{"formula": "Br₄Cs₂InK", "sg": "P2/m", "xc": "TASK", "average electron effective mass [m₀]": 0.79}
{"formula": "ScInAl2N4", "sg": "P2/m", "xc": "OFR2", "remark": "doubtful", "average electron effective mass [m₀]": 0.57}
{"formula": "FH₄Na₅", "sg": "R3̄m", "xc": "mTASK", "average electron effective mass [m₀]": 0.58}
{"formula": "Al₄MgO₈Zn", "sg": "R3m", "xc": "DFT-r2SCAN", "average electron effective mass [m₀]": 0.38}
{"formula": "Be4MgSe4Te", "sg": "Imm2", "xc": "DFT (LDA)", "average electron effective mass [m₀]": 0.41}
{"formula": "CdCl₆Rb₂Sn", "sg": "R3̄", "xc": "DFT-PBEsol", "average electron effective mass [m₀]": 0.38}
{"formula": "Cs2Rb2KNa3S4", "sg": "Fmm2", "xc": "TASK", "average electron effective mass [m₀]": 0.43}
{"formula": "Ag₂AlGaO₄", "sg": "I4̄", "xc": "DFT-PBEsol", "remark": "doubtful: the gap is so narrow that the bands may be inverted", "average electron effective mass [m₀]": 0.23}
{"formula": "HgIn₂Se₂Te₂", "sg": "P2", "xc": "AM05", "average electron effective mass [m₀]": 0.08}
{"formula": "Ac₂Lu₂STe₅", "sg": "Cm", "xc": "DFT-r2SCAN", "average electron effective mass [m₀]": 0.45}
{"formula": "BaSiS3", "sg": "C2/m", "xc": "DFT-PBEsol", "remark": "doubtful", "average electron effective mass [m₀]": 0.72}
{"formula": "Ga2Te2S3", "sg": "C2/m", "xc": "r2SCAN+rVV10", "average electron effective mass [m₀]": 0.37}
{"formula": "AgLiNbO₆Ta", "sg": "R3", "xc": "DFT-r2SCAN", "remark": "doubtful: two programs disagree under PBEsol", "average electron effective mass [m₀]": 1.76}
{"formula": "BaSr2Sb2", "sg": "P-3m1", "xc": "DFT (LDA)", "remark": "doubtful: the gap is so narrow that the bands may be inverted", "average electron effective mass [m₀]": 0.35}
{"formula": "AgO₂Y", "sg": "C2/m", "xc": "DFT-PBEsol", "remark": "doubtful: it relaxed to a cell whose proportions differ from the given one's by over 8%", "average electron effective mass [m₀]": 0.60}
{"formula": "La2OTeS", "sg": "Ima2", "xc": "DFT-r2SCAN", "average electron effective mass [m₀]": 0.46}
{"formula": "Ba₃S₆Y₂", "sg": "I4/mmm", "xc": "DFT-PBEsol", "average electron effective mass [m₀]": 0.99}
{"formula": "K₂S₂Te", "sg": "Cmc2₁", "xc": "DFT (LDA)", "average electron effective mass [m₀]": 0.47}
{"formula": "GaAl3P3Sb", "sg": "Amm2", "xc": "DFT-r2SCAN", "average electron effective mass [m₀]": 0.31}
{"formula": "AlCu₂InO₁₆W₄", "sg": "C2", "xc": "r2SCAN+D3(BJ)-ATM", "average electron effective mass [m₀]": 1.62}
{"formula": "Ag₂In₂SSe₃", "sg": "C2", "xc": "DFT-r2SCAN", "average electron effective mass [m₀]": 0.08}
{"formula": "YScAg2S4", "sg": "Cmm2", "xc": "DFT (LDA)", "average electron effective mass [m₀]": 1.14}
{"formula": "AsAuBa₂", "sg": "R3̄m", "xc": "DFT (LDA)", "average electron effective mass [m₀]": 0.25}
{"formula": "Hf₃O₈Zr", "sg": "P2/m", "xc": "DFT (LDA)", "average electron effective mass [m₀]": 0.86}